Computed values

crystal, symmetry, case, method, remark, result
hexagonal osmium, "P63/mmc, #194", Pd_Os, PBEsol on r2SCAN geometries, not checked against measurements, solution energy (against bulk Pd) 0.90 eV
hexagonal rhenium, "P63/mmc, #194", Ge_Re, RPBE on r2SCAN geometries, not checked against measurements, solution energy (against bulk Ge) 0.66 eV